NiPtCo2 in Pmmm, No. 47
functional: DFT (r2SCAN)
compression modulus: 224 GPa

Sn2TaHf3 in P-3m1, No. 164
functional: DFT (r2SCAN)
compression modulus: 135 GPa

PbAg6Mg5 in Immm, No. 71
functional: DFT-PBEsol
compression modulus: 70 GPa

Sn3GeSi2 in C2221, No. 20
functional: PET-OMat-S (machine-learned potential)
compression modulus: 48 GPa

Al2NiIr2CrTi2 in P-4m2, No. 115
functional: DFT-PBEsol
compression modulus: 209 GPa

GdPt3Ge in P4mm
functional: HISS
compression modulus: 139 GPa

RhPt3 in Pmmn
functional: MACE-MPA-0 (machine-learned potential)
compression modulus: 223 GPa

Ni2CoFe3 in C2/m, No. 12, same cell size and shape as Fe3CoPd2
functional: DFT-PBEsol
compression modulus: 102 GPa

Al4Ni2PtIr in R-3m, No. 166
functional: PET-OMat-S (machine-learned potential)
compression modulus: 178 GPa

InSrBa2O in P4/mmm, No. 123
functional: DFT (r2SCAN)
compression modulus: 36 GPa

CaY3In8 in R3m
functional: PET-OMAD-S (machine-learned potential)
compression modulus: 59 GPa

3R-CaSi2 in R-3m, No. 166
functional: DFT (LDA)
compression modulus: 68 GPa

Ga2InMgBa in F222, No. 22
functional: PET-OMat-S (machine-learned potential)
compression modulus: 39 GPa

InSbTe2 in P4/mmm, No. 123
functional: GAM
compression modulus: 31 GPa

C15 Ni2Pu
functional: MACE-MPA-0 (machine-learned potential)
remark: doubtful: the cell is unstable against strain in DFT
compression modulus: 142 GPa

GaInP2 in Pmm2, No. 25
functional: DFT (r2SCAN)
remark: doubtful: the cell is unstable against strain in DFT
compression modulus: 76 GPa

Li2HgSiSSe3 in P1, P1 order with 50% unlike pairs
functional: PET-OMat-S (machine-learned potential)
compression modulus: 33 GPa

Ni2RuTi2Si5 in P4/mmm, No. 123
functional: DFT-PBEsol
compression modulus: 181 GPa

Rh2MnMg in Fm-3m, No. 225, same cell size and shape as MgTaRh2
functional: PET-OMat-S (machine-learned potential)
compression modulus: 83 GPa

PtW8 in I4/mmm, No. 139
functional: PET-MAD-S 1.6 (machine-learned potential)
compression modulus: 255 GPa

Ti2Ta2Cr2C3 in C2/m
functional: MACE-MPA-0 (machine-learned potential)
compression modulus: 189 GPa

Zr3ZnC2 in P63/mmc, No. 194
functional: PET-OMat-S (machine-learned potential)
compression modulus: 121 GPa

CdSe in P63/mmc, No. 194
functional: optB88-vdW
compression modulus: 62 GPa
experiment: CdSe (P63mc): bulk modulus = 53.2 GPa (ultrasonics)

Al4ScY in Pmma, No. 51
functional: SevenNet-l3i5 (machine-learned potential)
compression modulus: 81 GPa